Calculated properties

| compound | case | theory | remark | q (E_VBM ≤ E_F ≤ E_CBM, In0.5Ga0.5As) [e] |
|---|---|---|---|---|
| As dangling bond (backed by one As, one Ga and one In) with O in place of the As near the interface of Al2O3 on As-terminated In0.5Ga0.5As(001) | 0.9 Å into the In0.5Ga0.5As from interface 1, the upper As-terminated (001) face of In0.5Ga0.5As against Al2O3 | r²SCAN | one site in one model; shallow levels aren't counted; includes a wider rearrangement of the stack | -2 |